## interstitial F in amorphous InGaZnO4 (cooled at 3 K/ps), at a site where it rests at charge -1 as a fluoride ion, with F bonded to Ga at 2.00 Å, Ga at 2.05 Å, Fermi level at the conduction band minimum, against ½F2
HSE06 (relaxed in HSE06) results
remark: a learned potential made the glass; not checked against measurements; one site in one model
formation energy of the defect in the -1 charge state: -2.88 eV

## hydroxylated (101) surface of α-cristobalite SiO2 with 4.9 single silanol groups nm⁻², etch step (*O)3SiH + H2O(g) → (*O)2SiH(OH) + *OH (H2O breaking the Si-O back bond), 1.63 nm² cell
transition-state theory on ωB97M-V//r2SCAN+rVV10 with a CCSD(T) cluster correction results
remark: r2SCAN+rVV10 missed its lab check on barriers
log10 of the rate per vacant site in s⁻¹ for barrier crossing from the gas phase, 1 Torr and 25 °C: -20.9
log10 of the rate per vacant site in s⁻¹ for barrier crossing from the gas phase, 1 Torr and 250 °C: -11.1
log10 of the rate per vacant site in s⁻¹ for barrier crossing from the gas phase, 1 Torr and 600 °C: -5.7
base-10 logarithm of the forward rate constant in s⁻¹ at 25 °C, with the adsorbed state as the initial state: -20.1
base-10 logarithm of the forward rate constant in s⁻¹ at 250 °C, with the adsorbed state as the initial state: -6.3
base-10 logarithm of the forward rate constant in s⁻¹ at 600 °C, with the adsorbed state as the initial state: 1.0

## bare Ru(0001), reaction [C2H5O]* + Ru(PhEt)(Et-chd) → [C2H5O]Ru(PhEt)* + Et-chd (Ru(PhEt)(Et-chd) = (1-ethyl-1,4-cyclohexadiene)(ethylbenzene)ruthenium) at a full inhibitor layer of ethanol (bound by EtOH → C2H5O* + ½ H2; 5.7 per nm²), less one molecule per cell,, 1.57 nm² cell, gas at 10 Pa
transition-state theory on rev-vdW-DF2//r2SCAN+rVV10 results
remark: not checked against measurements; a spectator ligand has slipped on or left its metal; from a constrained structure, not a true saddle; the true top may be higher; with estimated vibrations
log10(r_net / s⁻¹) per site at 150 °C, competing reactions neglected: -33.7
log10(r_net / s⁻¹) per site at 250 °C, competing reactions neglected: -27.6
log10(r_net / s⁻¹) per site at 350 °C, competing reactions neglected: -23.4

## CF adsorption complex on OH-covered amorphous HfO2, with 6.7 OH groups/nm², coverage 0.84 per nm², reacted: split into CO (with O from the surface, on Hf) and F (on Hf), 1 C-F bond opened
rev-vdW-DF2//r2SCAN+rVV10 results
remark: not checked against measurements; one small patch, and a learned potential made the glass; other products may be lower
reactive adsorption energy relative to the gas-phase molecule (negative = exothermic): -3.16 eV

## gas-phase ligand-exchange reaction MoO2F2 + AlH3 → MoH(O)2F + AlH2F
PW6B95-D3(BJ)//ωB97X-D3(BJ) results
remark: not checked against measurements
enthalpy change from reactants to products at 298 K: -62.4 kJ mol⁻¹

## wurtzite-structure AlN with 41.7% of its cation sites occupied by Gd, stress-free, one quasi-random Al28Gd20N48 cell, single domain
LDA results
remark: not checked against measurements
piezoelectric stress coefficient e33: 2.05 C/m²
piezoelectric stress coefficient e31: -0.75 C/m²
piezoelectric stress coefficient e15: -0.46 C/m²
piezoelectric modulus e31,f of a laterally clamped film: -1.99 C/m²

## 1,2,4-triazole adsorbed on Si(100)-(2×1), with one Cl on each dimer atom, coverage 0.85 per nm², intact
rev-vdW-DF2//r2SCAN+rVV10 results
remark: not checked against measurements
adsorption energy, defined as E(adsorbate/surface) − E(surface) − E(free adsorbate): -0.24 eV